DFT results

Hf2LaKO6 in Amm2, No. 38, initial space group Cm by PBEsol -> total energy with respect to the Amm2 structure 0.00 meV atom⁻¹
tetragonal perovskite TiBaO3 by MACE-MPA-0 (machine-learned potential) -> total energy with respect to the Amm2 structure 2.73 meV atom⁻¹